Calculated properties

With r2SCAN, we obtain for ZnMnN2 [P1] a ρ of 5.51 g/cm^3, an energy relative to competing phases of 83 meV atom⁻¹, an E_coh of 3.79 eV/atom and a D(E_F) of 0.14 per eV per atom.
With r2SCAN, we obtain for Ca7Sc2O10 [Cmcm] a ρ of 3.55 g/cm^3, an energy relative to competing phases of 48 meV atom⁻¹ and an E_coh of 6.03 eV/atom.
Calculations on LiMo3Re3Te8 [P1, No. 1] with r²SCAN+rVV10 yield a ρ of 8.53 g/cm^3, an energy relative to competing phases of 29 meV atom⁻¹ and an E_coh of 4.55 eV/atom.
Calculations on Sr5Mg24Ge18 [Cmmm, No. 65] with LDA yield a ρ of 3.75 g/cm^3, an energy relative to competing phases of 29 meV atom⁻¹ and a D(E_F) of 0.23 per eV per atom.
With r2SCAN, we obtain for Cr4AlB5 [Cmcm, No. 63] a ρ of 5.57 g/cm^3, an energy relative to competing phases of 3 meV atom⁻¹, an E_coh of 5.24 eV/atom and a D(E_F) of 0.28 per eV per atom.
With r2SCAN, we obtain for Pb2Sc12N8S3 [P-6m2, No. 187] a ρ of 5.31 g/cm^3, an energy relative to competing phases of 43 meV atom⁻¹, an E_coh of 5.95 eV/atom and a D(E_F) of 0.21 per eV per atom.
Calculations on rock-salt LaTe [Fm-3m] with r²SCAN+rVV10 yield a ρ of 6.56 g/cm^3, an energy relative to competing phases of -109 meV atom⁻¹, an E_coh of 5.21 eV/atom and a D(E_F) of 0.69 per eV per atom. Measurements on LaTe (Fm-3m) find a density of 6.68 g/cm³ (cubic, theoretical density).
Calculations on Zr3Al2Si [Fddd, No. 70] with r2SCAN yield a ρ of 5.12 g/cm^3, an energy relative to competing phases of 43 meV atom⁻¹, an E_coh of 5.50 eV/atom and a D(E_F) of 0.58 per eV per atom.
Calculations on BaPd3S [Pm-3m, No. 221] with r2SCAN yield a ρ of 7.72 g/cm^3, an energy relative to competing phases of 280 meV atom⁻¹ and an E_coh of 4.15 eV/atom.
With r2SCAN, we obtain for CuPS [Pna2_1, No. 33] a ρ of 4.09 g/cm^3, an energy relative to competing phases of 46 meV atom⁻¹ and an E_coh of 3.66 eV/atom.
With r2SCAN, we obtain for Mg2Cu3Ga [R-3m, No. 166] a ρ of 5.88 g/cm^3, an energy relative to competing phases of 5 meV atom⁻¹, an E_coh of 3.22 eV/atom and a D(E_F) of 0.25 per eV per atom.
Calculations on thallium indium diselenide [R-3m, No. 166] with r2SCAN yield a ρ of 7.27 g/cm^3, an energy relative to competing phases of 25 meV atom⁻¹ and an E_coh of 3.04 eV/atom. In experiments on TlInSe2 (tetragonal, I4/mcm), the density is 7.18 g/cm³ (single crystal, 293 K).
With r2SCAN, we obtain for Li7Zn8N8 [F-43m, No. 216] a ρ of 5.04 g/cm^3, an energy relative to competing phases of 36 meV atom⁻¹, an E_coh of 2.98 eV/atom and a D(E_F) of 0.20 per eV per atom.
With r²SCAN+rVV10, we obtain for Be2SnSiAs4 [Pc, No. 7] a ρ of 4.74 g/cm^3, an energy relative to competing phases of 19 meV atom⁻¹ and an E_coh of 3.79 eV/atom.
With r²SCAN+rVV10, we obtain for Sc8Cu7 [Pm-3m, No. 221] (no spin) a ρ of 5.05 g/cm^3, an E_coh of 4.35 eV/atom and a D(E_F) of 0.751 per eV per atom.
Calculations on Ni12Si3As [Im-3m, No. 229] with r2SCAN yield a ρ of 8.47 g/cm^3, an energy relative to competing phases of 15 meV atom⁻¹, an E_coh of 4.90 eV/atom and a D(E_F) of 0.32 per eV per atom.